When an isolated neutral N–Te atom pair (lowest electronic state found, classical scattering by the repulsive part of the potential, by centre-of-mass energy) is calculated with scalar-relativistic LDA (remark: not checked against measurements), the momentum-transfer cross section (at 100 eV) is 3.05 Å², the momentum-transfer cross section (at 300 eV) is 1.76 Å², the momentum-transfer cross section (at 1000 eV) is 0.852 Å² and the momentum-transfer cross section (at 3000 eV) is 0.378 Å².
When an isolated neutral Ag–Au atom pair (lowest electronic state found, classical scattering by the repulsive part of the potential, by centre-of-mass energy) is calculated with scalar-relativistic LDA (remark: not checked against measurements), the momentum-transfer cross section (at 100 eV) is 5.53 Å², the momentum-transfer cross section (at 300 eV) is 3.64 Å², the momentum-transfer cross section (at 1000 eV) is 2.10 Å² and the momentum-transfer cross section (at 3000 eV) is 1.19 Å².
When an isolated pair of neutral B and Te atoms (lowest electronic state found, classical scattering by the repulsive part of the potential, by centre-of-mass energy) is calculated with scalar-relativistic PBE0 (remark: not checked against measurements), the momentum-transfer cross section (at 100 eV) is 2.80 Å², the momentum-transfer cross section (at 300 eV) is 1.54 Å², the momentum-transfer cross section (at 1000 eV) is 0.708 Å² and the momentum-transfer cross section (at 3000 eV) is 0.298 Å².
When an isolated neutral Ge–Au atom pair (lowest electronic state found, classical scattering by the repulsive part of the potential, by centre-of-mass energy) is calculated with scalar-relativistic MP2 (remark: not checked against measurements), the momentum-transfer cross section (at 100 eV) is 4.73 Å² and the momentum-transfer cross section (at 300 eV) is 3.12 Å².
We ran scalar-relativistic PBE0 on an isolated neutral C–Ar atom pair (lowest electronic state found, classical scattering by the repulsive part of the potential, by centre-of-mass energy) (remark: not checked against measurements) and found that its momentum-transfer cross section (at 100 eV) is 2.07 Å², its momentum-transfer cross section (at 300 eV) is 1.11 Å², its momentum-transfer cross section (at 1000 eV) is 0.439 Å² and its momentum-transfer cross section (at 3000 eV) is 0.168 Å².
We ran scalar-relativistic PBE0 on an isolated pair of neutral W and Tl atoms (lowest electronic state found, classical scattering by the repulsive part of the potential, by centre-of-mass energy) (remark: not checked against measurements) and found that its momentum-transfer cross section (at 100 eV) is 5.91 Å², its momentum-transfer cross section (at 300 eV) is 3.85 Å², its momentum-transfer cross section (at 1000 eV) is 2.27 Å² and its momentum-transfer cross section (at 3000 eV) is 1.33 Å².
We ran scalar-relativistic LDA on an isolated neutral Al–Sn atom pair (lowest electronic state found, classical scattering by the repulsive part of the potential, by centre-of-mass energy) (remark: not checked against measurements) and found that its momentum-transfer cross section (at 100 eV) is 3.78 Å², its momentum-transfer cross section (at 300 eV) is 2.30 Å² and its momentum-transfer cross section (at 1000 eV) is 1.17 Å².
We ran scalar-relativistic LDA on an isolated neutral Kr–Ag atom pair (lowest electronic state found, classical scattering by the repulsive part of the potential, by centre-of-mass energy) (remark: not checked against measurements) and found that its momentum-transfer cross section (at 100 eV) is 4.70 Å², its momentum-transfer cross section (at 300 eV) is 3.02 Å², its momentum-transfer cross section (at 1000 eV) is 1.71 Å² and its momentum-transfer cross section (at 3000 eV) is 0.891 Å².
When an isolated neutral Sc–Fe atom pair (lowest electronic state found, classical scattering by the repulsive part of the potential, by centre-of-mass energy) is calculated with scalar-relativistic LDA (remark: not checked against measurements), the momentum-transfer cross section (at 100 eV) is 2.78 Å², the momentum-transfer cross section (at 300 eV) is 1.76 Å², the momentum-transfer cross section (at 1000 eV) is 0.980 Å² and the momentum-transfer cross section (at 3000 eV) is 0.484 Å².
We ran scalar-relativistic CCSD(T) on an isolated neutral Cu–Rh atom pair (lowest electronic state found, classical scattering by the repulsive part of the potential, by centre-of-mass energy) (remark: not checked against measurements; less sure, as one determinant describes the pair poorly) and found that its momentum-transfer cross section (at 3000 eV) is 0.773 Å².
We ran scalar-relativistic LDA on an isolated neutral Ge–As atom pair (lowest electronic state found, classical scattering by the repulsive part of the potential, by centre-of-mass energy) (remark: not checked against measurements) and found that its momentum-transfer cross section (at 100 eV) is 3.74 Å², its momentum-transfer cross section (at 300 eV) is 2.37 Å², its momentum-transfer cross section (at 1000 eV) is 1.34 Å² and its momentum-transfer cross section (at 3000 eV) is 0.692 Å².
When an isolated neutral Mg–Br atom pair (lowest electronic state found, classical scattering by the repulsive part of the potential, by centre-of-mass energy) is calculated with scalar-relativistic MP2 (remark: not checked against measurements; the basis may hold a barely bound electron too tightly), the momentum-transfer cross section (at 300 eV) is 1.87 Å², the momentum-transfer cross section (at 1000 eV) is 0.932 Å² and the momentum-transfer cross section (at 3000 eV) is 0.423 Å².
We ran scalar-relativistic PBE0 on an isolated neutral N–Ag atom pair (lowest electronic state found, classical scattering by the repulsive part of the potential, by centre-of-mass energy) (remark: not checked against measurements) and found that its momentum-transfer cross section (at 100 eV) is 2.60 Å², its momentum-transfer cross section (at 300 eV) is 1.54 Å², its momentum-transfer cross section (at 1000 eV) is 0.784 Å² and its momentum-transfer cross section (at 3000 eV) is 0.351 Å².
When an isolated neutral Ne–Sn atom pair (lowest electronic state found, classical scattering by the repulsive part of the potential, by centre-of-mass energy) is calculated with scalar-relativistic r²SCAN (remark: not checked against measurements), the momentum-transfer cross section (at 100 eV) is 3.45 Å², the momentum-transfer cross section (at 300 eV) is 2.07 Å², the momentum-transfer cross section (at 1000 eV) is 1.00 Å² and the momentum-transfer cross section (at 3000 eV) is 0.472 Å².
We ran scalar-relativistic ωB97M-V on an isolated neutral Be–O atom pair (lowest electronic state found, classical scattering by the repulsive part of the potential, by centre-of-mass energy) (remark: not checked against measurements) and found that its momentum-transfer cross section (at 100 eV) is 1.08 Å², its momentum-transfer cross section (at 300 eV) is 0.460 Å², its momentum-transfer cross section (at 1000 eV) is 0.160 Å² and its momentum-transfer cross section (at 3000 eV) is 0.0495 Å².
We ran scalar-relativistic LDA on an isolated pair of neutral Sn and Ta atoms (lowest electronic state found, classical scattering by the repulsive part of the potential, by centre-of-mass energy) (remark: not checked against measurements) and found that its momentum-transfer cross section (at 100 eV) is 5.46 Å², its momentum-transfer cross section (at 300 eV) is 3.54 Å², its momentum-transfer cross section (at 1000 eV) is 2.04 Å² and its momentum-transfer cross section (at 3000 eV) is 1.15 Å².